Simulation summary

La4ZrN5 (I4) (gap: HSE06, wavelength: 248, period: 100, width: 30, height: 150) was studied in an index that was given by hand (remark: with an index that was given by hand), where its wire-grid polarisation extinction ratio for 248 nm light equals 34.8 dB, its WGP transmittance at 248 nm equals 45 %, its real part of the film's complex refractive index at 248 nm equals 2.53 and its imaginary part of the film's refractive index at 248 nm equals 1.38.

Within Meep, on r2SCAN, AuIn (P63/mmc) is found to have a wire-grid polarisation extinction ratio for 248 nm light of 11.8 dB and a WGP transmittance at 248 nm of 36 %.

Within Meep, on r2SCAN, Li1 Pd5 (C2/m) is found to have a wire-grid polarisation extinction ratio for 248 nm light of 18.6 dB and a WGP transmittance at 248 nm of 44 %.

Within Meep, on r2SCAN+U with the gap of HSE06, O4 Ti2 V1 (C2/m) is found to have a wire-grid polarisation extinction ratio for 248 nm light of 9.0 dB and a WGP transmittance at 248 nm of 70 %.

Within Meep, on r2SCAN+rVV10, As3 Sn4 (R-3m) is found to have a wire-grid polarisation extinction ratio for 248 nm light of 15.3 dB and a WGP transmittance at 248 nm of 42 %.

Cu5Ag4 (I4/mmm) was studied in Meep, on r2SCAN, where its wire-grid polarisation extinction ratio for 248 nm light equals 16.8 dB and its WGP transmittance at 248 nm equals 41 %.

Within Meep, on r2SCAN, Bi1 Ga1 Sn2 (R3m) is found to have a wire-grid polarisation extinction ratio for 248 nm light of 25.3 dB and a WGP transmittance at 248 nm of 53 %.

Within Meep, on r2SCAN, Dy1 Ni1 Zn1 (P-62m) is found to have a wire-grid polarisation extinction ratio for 248 nm light of 19.9 dB and a WGP transmittance at 248 nm of 44 %.

Within Meep, on r2SCAN+rVV10, Cu2 Te3 Ti1 (C2/m) is found to have a wire-grid polarisation extinction ratio for 248 nm light of 39.4 dB and a WGP transmittance at 248 nm of 43 %.

L10 AgSbTe2 was studied in Meep, on r2SCAN+rVV10, where its wire-grid polarisation extinction ratio for 248 nm light equals 15.4 dB and its WGP transmittance at 248 nm equals 40 %.

Ag1 La1 Ni1 (Cmcm) was studied in Meep, on r2SCAN, where its wire-grid polarisation extinction ratio for 248 nm light equals 21.0 dB and its WGP transmittance at 248 nm equals 45 %.

Within Meep, on r2SCAN, A15 V3Sb (Pm-3n) is found to have a wire-grid polarisation extinction ratio for 248 nm light of 25.0 dB and a WGP transmittance at 248 nm of 44 %.

Within Meep, on r2SCAN+rVV10, rhombohedral graphite (C) (R-3m) is found to have a wire-grid polarisation extinction ratio for 248 nm light of 14.5 dB and a WGP transmittance at 248 nm of 39 %.

Within Meep, on r2SCAN, Al3 Dy2 Fe14 (R-3m) is found to have a wire-grid polarisation extinction ratio for 248 nm light of 19.3 dB and a WGP transmittance at 248 nm of 43 %.

Mn1 O3 Zr1 (R-3) was studied in Meep, on r2SCAN with the gap of HSE06, where its wire-grid polarisation extinction ratio for 248 nm light equals 8.2 dB and its WGP transmittance at 248 nm equals 74 %.

Within Meep, on r2SCAN+rVV10, shandite Rh3Sn2S2 (R-3m) is found to have a wire-grid polarisation extinction ratio for 248 nm light of 28.8 dB and a WGP transmittance at 248 nm of 46 %.

ullmannite-type PdSbS (P2_13) was studied in Meep, on r2SCAN, where its wire-grid polarisation extinction ratio for 248 nm light equals 23.6 dB and its WGP transmittance at 248 nm equals 44 %.

Ca3 Ir2 Sn2 (Pbcm) was studied in Meep, on r2SCAN+rVV10, where its wire-grid polarisation extinction ratio for 248 nm light equals 20.3 dB and its WGP transmittance at 248 nm equals 43 %.

Within Meep, on PBEsol, Ba1 Hg1 Sn1 (P6_3/mmc) (gap: HSE06, wavelength: 248, period: 100, width: 30, height: 150) is found to have a wire-grid polarisation extinction ratio for 248 nm light of 21.8 dB and a WGP transmittance at 248 nm of 45 %.

Within Meep, on r2SCAN+rVV10, Pr1 Sb1 Te1 (P4/nmm) is found to have a wire-grid polarisation extinction ratio for 248 nm light of 33.1 dB and a WGP transmittance at 248 nm of 48 %.

Within Meep, on r2SCAN, Ba8 O27 Sb10 (R3) (gap: own, wavelength: 248, period: 100, width: 30, height: 150) is found to have a wire-grid polarisation extinction ratio for 248 nm light of 15.3 dB and a WGP transmittance at 248 nm of 56 %.

Within Meep, on r2SCAN+rVV10, Cu2 Sc3 Zr1 (P4/mmm) is found to have a wire-grid polarisation extinction ratio for 248 nm light of 23.9 dB and a WGP transmittance at 248 nm of 45 %.

Re1 Ti1 W1 (P4mm) was studied in Meep, on r2SCAN, where its wire-grid polarisation extinction ratio for 248 nm light equals 34.7 dB and its WGP transmittance at 248 nm equals 54 %.

Cu1 Ga4 Pt1 (P4/mmm) was studied in Meep, on r2SCAN, where its wire-grid polarisation extinction ratio for 248 nm light equals 17.6 dB and its WGP transmittance at 248 nm equals 43 %.